First-principles data

L1₂-ordered Pt3Ag, niobium substituting for platinum (Nb_Pt), 1 in 24
functional: MS-B86bl
remark: doubtful: it includes the strain energy of another functional's geometry
substitution energy: -2.15 eV

ScBiRu2O6 (R3)
functional: BEEF-vdW
remark: doubtful: the average over energy may be far from the value at the Fermi level itself, and can even change the other way
density of states within about 0.4 eV of the Fermi level: 0.690 states/eV per atom

cadmium germanium nitride(110) surface (I-42d), 6.9 Å film
functional: HSE06
ionization potential: 6.12 eV

BiSF, O substituting for S in a sheet, 25% O
functional: HSEsol
remark: doubtful
ionization potential: 7.56 eV

strontium orthogermanate (P21/c), boron substituting for germanium (B_Ge), 1 in 4
functional: r²SCAN
calculated widest gap near the Fermi level: 3.096 eV
calculated gap between filled and empty levels: 1.102 eV

ordered Cd0.5Zn0.5S0.75Se0.25(11-20) surface (R3m), 8.0 Å film
functional: HISS
ionization potential: 6.88 eV

Pd2Sn3(0001) surface (P63/mmc), 13.0 Å film
functional: HISS
remark: doubtful
density of states within about 0.2 eV of the Fermi level: 0.356 states/eV per atom

Ta2WMn, (100)-oriented slab, about 9 Å thick ({110} on the underlying cubic axes)
functional: HSE06
calculated band gap: 0.00 eV

ZrTi2Sn2S10 (C2/m), two-dimensional crystal, 1 layer
functional: HSE06+D3(BJ)
mean electron effective mass: 0.54 electron masses

SrAu2Al2 (P4/nmm), neutral antisite aluminum on the gold sublattice (Al_Au) (5-fold site), 40-atom cell
functional: HSEsol
density of states within about 0.4 eV of the Fermi level: 0.363 states/eV per atom

CaCdPb (P-62m), (10-10) surface, 13.3 Å film
functional: PET-OMat-S (machine-learned potential)
surface energy: 0.61 J/m²

ordered Sr1.75Ca0.25RuGa (R3m)
functional: HSE03
volume: 32.5 Å³ per atom

Na2YAgI6 (R3), neutral O interstitial, 30-atom cell, from the pure elements
functional: PBEsol
formation energy: -0.89 eV

Ba3Fe2BiO9 (P-3m1), neutral antisite bismuth on the iron sublattice (Bi_Fe), 30-atom cell
functional: r2SCAN+rVV10
density of states within about 0.4 eV of the Fermi level: 0.076 states/eV per atom
spin polarisation near the Fermi level: 10.76 %
net spin moment of the cell: 13.01 μB
largest spin moment on one atom: 3.915 μB

CaIn2Ir4Sn4 (I-42m), (001) surface, 14.5 Å film
functional: PBEsol
surface energy: 1.60 J/m²

Fe5Co7Pt2 (C2/m), neutral antisite cobalt on the iron sublattice (Co_Fe) (next to 8 Co), 28-atom cell
functional: PBEsol
remark: doubtful: it relaxed to a cell whose proportions differ from the given one's by over 8%
density of states within about 0.4 eV of the Fermi level: 0.923 states/eV per atom
spin polarisation near the Fermi level: -52.85 %
net spin moment of the cell: 50.99 μB
largest spin moment on one atom: 2.752 μB

ruthenium triiodide (P63/mcm), neutral oxygen interstitial (O_i), 24-atom cell
functional: r2SCAN+rVV10
remark: doubtful: the cells may differ in a second way, such as a distortion that only some of them made, so their differences needn't come from the stated change
density of states within about 0.4 eV of the Fermi level: 0.559 states/eV per atom

Tl3InSc4O8 (Pm)
functional: PBEsol
mean electron effective mass: 0.52 electron masses

Ca3Ag2Zn (Cmmm)
functional: PBEsol
lowest optical phonon at the zone centre (negative if imaginary): 36.17 cm⁻¹

2H-niobium(IV) sulfide (P63/mmc), nickel substituting for niobium (Ni_Nb), 1 in 8
functional: optB88-vdW
remark: doubtful: the cells may differ in a second way, such as a distortion that only some of them made, so their differences needn't come from the stated change
density of states within about 0.4 eV of the Fermi level: 0.555 states/eV per atom

SiSn (I213), (001) surface, 14.3 Å film, hydrogen-capped
functional: SCAN+rVV10
density of states within about 0.2 eV of the Fermi level: 0.158 states/eV per atom

Ba3LaAg4 (P4/mmm)
functional: PBEsol
density of states within about 0.4 eV of the Fermi level: 0.842 states/eV per atom

Sc4TiAs5 (I4/m)
functional: PBEsol
volume: 19.1 Å³ per atom

Heusler TiCo2Al, chromium substituting for titanium (Cr_Ti), 1 in 8
functional: MS0
remark: doubtful: it includes the strain energy of another functional's geometry
substitution energy: 1.56 eV